Calculated properties

PBEsol on rescaled r²SCAN geometries (VASP) run on gallium(III) arsenide in F-43m, No. 216, Ti on Ga's site at the antiphase boundary on (110), after in-plane rigid-body translation from the ideal configuration, in the +1 charge state (remark: not checked against measurements) finished: ΔE_seg (site adjacent to the fault plane, nearest position, negative = segregation favored) = 0.629 eV, segregation energy at the lowest-energy site near the fault (negative = bound) = -0.030 eV
ωB97X-D3(BJ) run on gaseous IrMe(CO)4⁺, doublet, cation of: tetracarbonyl(methyl)iridium finished: minimum Hirshfeld spin population of an individual coordinated CO = 0.04, highest Hirshfeld spin density on any one CO ligand = 0.09
PBE0-D3(BJ)//ωB97X-D3(BJ) run on gaseous AlH(NMe3), name: hydrido(trimethylamine)aluminium (remark: not checked against measurements; more diffuse functions might bind the anion more; the ion is at best metastable; a dipole-bound anion wouldn't show in this basis) finished: adiabatic EA with the anion optimized to a complex of weakly interacting fragments = -0.27 eV
r²SCAN+rVV10 run on (Sc, P) co-doped monoclinic HfO2 (P21/c) with 9.38% Sc and 9.38% P on the cation sites, 0 GPa, Hf26Sc3P3O64 quasirandom supercell, single configuration finished: effective CN of Sc = 5.9, average bond length of Sc = 2.106 angstrom, effective CN of Hf = 6.3, average bond length of Hf = 2.108 angstrom, effective CN of P = 4.5, average bond length of P = 1.629 angstrom
ωB97M-V//ωB97X-D3(BJ) run on gas-phase reaction Al(CH3)3 + SiH3OSiOSiH3 → Al(Si(CH3)(OSiH3)2)(CH3)2, second reactant: a molecular model of a twofold Si, which is a silylene; surface modeled: silica (remark: not checked against measurements; the new group bends back onto the metal, which a surface may not allow) finished: ΔrH(298 K) = -120.6 kJ/mol, Gibbs free energy of reaction at 100 °C and 1 bar = -50.8 kJ/mol, Gibbs free energy of reaction at 200 °C and 1 bar = -32.0 kJ/mol, Gibbs free energy of reaction at 300 °C and 1 bar = -13.4 kJ/mol, Gibbs free energy of reaction at 400 °C and 1 bar = 5.1 kJ/mol
LAK + Landauer transport run on P at the Σ3 (112)[1-10] symmetric tilt grain boundary in fcc Rh, interstitial, 5.65 solute atoms per nm² (remark: the same calculation in r2SCAN missed its lab check on pure metals' clean boundaries; may not be converged) finished: segregation-induced change in GB specific resistance = 0.141 fΩ m², AR = 0.489 fΩ m², mean reflection coefficient for electrons = 53.3 %, area-normalised Landauer conductance, G/A = 1.090 ×10¹⁵ S/m²
r2SCAN run on non-crystalline In-Ga oxide of metal composition In:Ga = 1:1, Ga atom (bonded to 4 O at 1.81 to 1.89 Å) (the higher in coupling of 2 such), melt-quench model no. 2, without defects (remark: such values missed their lab check; a learned potential made the glass) finished: ⁷¹Ga C_Q = 21.4 MHz, asymmetry parameter of the nuclear quadrupole interaction = 0.43
PBEsol (partly with r²SCAN force constants) + T-matrix and Boltzmann transport run on β-trisilicon tetranitride, Si-site Zr, neutral defects at 1e20 cm⁻³ (remark: the same calculation in r2SCAN missed its lab check; this method makes the pure crystal's conductivity far too high) finished: mean phonon relaxation rate due to defect scattering at 2 THz = 4.9 ns⁻¹, mean phonon relaxation rate due to defect scattering at 3 THz = 99 ns⁻¹, mean phonon relaxation rate due to defect scattering at 4 THz = 370 ns⁻¹, mean phonon relaxation rate due to defect scattering at 6 THz = 150 ns⁻¹, mean phonon relaxation rate due to defect scattering at 8 THz = 150 ns⁻¹, mean phonon relaxation rate due to defect scattering at 12 THz = 110 ns⁻¹